At the optB88-vdW level, ZnGa$_2$SnN$_4$ (space group No. 82) shows a calculated largest energy gap near the Fermi level of 0.800 eV and a calculated energy separation between the highest filled and lowest empty states of 0.800 eV. At the DFT-r2SCAN level, Ti$_2$TaNi (110) (space group No. 123) (slab thickness = 8.4 Å) shows an E$_{surf}$ of 2.18 J/m². According to DFT-HSE06, AuAsTe (001) (space group No. 12) (slab thickness = 11.8 Å) (remark: doubtful: it includes the strain energy of another functional's geometry) has an E$_{surf}$ of 0.23 J/m². At the PET-OMat-S (machine-learned potential) level, Ru$_5$Ni$_6$Co (space group No. 71) shows a B$_0$ of 223 GPa. At the optB88-vdW level, Sn$_\text{i}^{0}$ in AuInSn (space group No. 8) (36-atom cell, chemical potentials of the pure elements) (remark: doubtful: it includes the strain energy of another functional's geometry) shows a defect formation energy of 2.34 eV. At the SevenNet-0 (machine-learned potential) level, Pd3AgCu3AuIn4 (space group P3m1) shows a highest Gamma-point phonon wavenumber of the calculated cell of 167.7 cm^-1. According to DFT-PBEsol, Al$_\text{Ga}^{0}$ in ordered In$_{0.25}$Ga$_{0.5}$Al$_{0.25}$Sb (space group No. 38) (32-atom cell, chemical potentials of the pure elements) has a defect formation energy of -0.02 eV. According to SOGGA, Ti$_5$W$_3$C$_4$ (space group No. 160) has an electronic DOS in a window of about ±0.4 eV centered on the Fermi energy of 0.676 states/eV per atom. At the DFT-r2SCAN level, TbNiAl$_2$ (space group No. 63) shows an electronic DOS in a window of about ±0.2 eV centered on the Fermi energy of 0.465 states/eV per atom, a spin polarization near the Fermi level of -34.81 % and a max. atomic spin moment m$_s$ of 6.060 μ_B. According to MACE-MPA-0 (machine-learned potential), Se$_\text{O}$ in zincite (zinc(II) oxide) (1 out of 24) has a substitution energy of 2.86 eV. At the DFT-r2SCAN level, Si$_\text{Zn}$ in chalcopyrite zinc tin phosphide (space group No. 122) (1 out of 8) shows an a-axis length of 5.707 Å, a c of 11.14 Å, a ⟨d$_{NN}$⟩ (dopant site, 4-fold coordination) of 2.252 Å and a volume change per atom of 0.459 %. According to sX-LDA, Ga2AlBAs4 (space group R3m) has a calculated E$_g$ (direct) of 0.508 eV. According to DFT-HSE06, Ta$_2$TiSi$_2$C$_5$ (space group No. 156) has an electronic DOS in a window of about ±0.4 eV centered on the Fermi energy of 0.207 states/eV per atom. According to DFT-r2SCAN, Cd$_\text{In}$ in Rh$_2$InSi (space group No. 123) (1 out of 8) has an electronic DOS in a window of about ±0.4 eV centered on the Fermi energy of 0.279 states/eV per atom. According to OFR2, P$_\text{C}$ in tetragonal yttrium dicarbide (space group No. 139) (1 out of 16) has an electronic DOS in a window of about ±0.4 eV centered on the Fermi energy of 0.260 states/eV per atom. According to DFT-r2SCAN, the (010) surface of TaNb2Mo3 (space group Amm2) (6.4 Å film) has a calculated VBM–CBM gap of 0.00 eV. At the DFT-HSE06 level, Pd$_\text{Ir}$ (site 1 of 3) in Sr$_2$MgIr$_4$Sb$_3$ (space group No. 21) (1 out of 12) shows a substitution energy of -0.50 eV. According to DFT-r2SCAN, InGaAl4As6 (space group Cm) has an atomic volume of 23.7 Å^3/atom. According to DFT-r2SCAN, WCo (10$\bar{1}$0) (space group No. 194) (slab thickness = 4.1 Å) has an E$_{surf}$ of 3.43 J/m². At the DFT-HSE06 level, Y$_4$HfC$_3$N$_2$ (space group No. 8) (remark: doubtful: it includes the strain energy of another functional's geometry) shows a formation energy of -0.87 eV per atom. According to MACE-MPA-0 (machine-learned potential), Br$_\text{N}$ in manganese mononitride (space group No. 225) (1 out of 16) (remark: not the ground state) has a substitution energy of 3.27 eV. According to DFT-r2SCAN, Ba2CaAu (space group R3m) has an electronic DOS in a window of about ±0.2 eV centered on the Fermi energy of 1.169 states/eV per atom and an average band velocity magnitude at E$_F$ of 2.225 10⁵ m/s. According to DFT-r2SCAN, Y$_3$NiGa$_3$Si$_2$ (space group No. 189) has an a-axis length of 6.860 Å, a c of 4.133 Å, a density ρ of 5.824 g/cm³, an average nearest-neighbor distance of 2.682 Å and a shortest interatomic contact of 2.613 Å. At the DFT-HSE06 level, a (110) film of TaNiAl2 (about 8 Å thick (on the ordered crystal's own axes), with Ti for the outermost Al) shows a calculated VBM–CBM gap of 0.00 eV. At the DFT-PBEsol level, LaNiAl$_4$Ge$_2$ (space group No. 166) shows a frequency of the lowest Γ-point optical mode (negative values denote imaginary frequencies) of 81.15 cm^-1. At the DFT-HSE06 level, BaZn$_2$Ga$_5$ (space group No. 71) shows a calculated VBM–CBM gap of 0.00 eV. According to GFN1-xTB (tight binding), ordered AgCl$_{0.5}$I$_{0.5}$ (space group No. 122) has an effective mass of electrons of 0.59 m0. According to MACE-MPA-0+D3(BJ) (machine-learned potential), ordered BiAsSe$_2$Te$_{0.25}$S$_{0.75}$ (space group No. 6) has a G$_{VRH}$ of 12.81 GPa, a modulus of elasticity (Hill average) of 31.91 GPa, a highest Gamma-point phonon wavenumber of the calculated cell of 275.2 cm^-1, a mixing energy relative to BiAsSe$_2$Te and BiAsSe$_2$S in the R$\bar{3}$m structure of 6.321 meV/atom and an isotropic Poisson ratio (VRH) of 0.246. At the MS1 level, a neutral Mn vacancy (7-fold site) in MnSe (space group R-3m) (24-atom cell) (remark: not the ground state; doubtful: the average over energy may be far from the value at the Fermi level itself, and can even change the other way) shows an electronic DOS in a window of about ±0.4 eV centered on the Fermi energy of 0.480 states/eV per atom. At the DFT-PBEsol level, Zr$_2$TaC$_2$N (11$\bar{2}$0) (space group No. 156) (slab thickness = 4.8 Å) shows an electronic DOS in a window of about ±0.2 eV centered on the Fermi energy of 0.460 states/eV per atom. According to DFT-PBEsol, HgMgSe2 (space group I-42d) has a B$_0$ of 49 GPa. According to DFT-PBEsol, the (010) surface of Ti5CrN6 (space group C2/m) (8.9 Å film) (remark: not the ground state) has an electronic DOS in a window of about ±0.2 eV centered on the Fermi energy of 0.482 states/eV per atom, a spin polarization near the Fermi level of 21.54 % and a max. atomic spin moment m$_s$ of 1.639 μ_B.